{"compound": "rhombohedral barium nickel iridium oxide (Ba2NiIrO6)", "space_group": "R-3m", "method": "r2SCAN", "formation energy [eV per atom]": -1.9}
{"compound": "orthorhombic magnesium scandium oxide (MgSc2O4)", "space_group": "Cmc2_1", "method": "PBE", "formation energy [eV per atom]": -3.2}
{"compound": "tetragonal lithium ruthenium zinc phosphide (LiRu4ZnP4)", "space_group": "P4/mmm", "method": "r2SCAN", "formation energy [eV per atom]": -0.6}
{"compound": "tetragonal intermetallic Fe6Co9Cu", "space_group": "P4/mmm", "method": "r2SCAN", "formation energy [eV per atom]": -0.1}
{"compound": "tetragonal calcium manganese antimonide (CaMnSb2)", "space_group": "P4/nmm", "method": "r2SCAN", "formation energy [eV per atom]": -0.7}
{"compound": "trigonal CN2Nd2O2", "space_group": "P-3m1", "method": "r2SCAN+rVV10", "formation energy [eV per atom]": -2.3}
{"compound": "LiNi2AlO4", "space_group": "I4/mmm", "method": "r2SCAN+U", "formation energy [eV per atom]": -2.1}
{"compound": "monoclinic platinum gallium iodide (PtGaI7)", "space_group": "Cm", "method": "r2SCAN+D4", "formation energy [eV per atom]": -0.2}